DFT results

## bare (0001)-oriented ruthenium surface, Cl atom (bonded to 3 Ru of the surface) of reacted AlMeCl2 (split into CH3AlCl (on Ru) and Cl (on Ru)), coverage 0.99 per nm²
r²SCAN+rVV10 results
remark: other products may be lower
shortest Cl–Ru_surf bond distance: 2.47 Å
longest adsorbate–surface Cl–Ru bond: 2.49 Å
vertical offset Δz from the highest non-H atom of the pre-adsorption surface: 1.9 Å